r2SCAN meta-GGA gives Zn4HgSTe4 [Imm2] a m_e* of 0.10 m0.